First-principles data

Compound & Symmetry & Theory & Remark & Highest-frequency Γ mode without LO–TO splitting [cm^-1] \\
\hline
Mg3O(CN2)2 & P-3m1 & DFT (r2SCAN) & without LO-TO splitting & 2310 \\
C-type AlP3O9 & - & r2SCAN+rVV10 & without LO-TO splitting & 1358 \\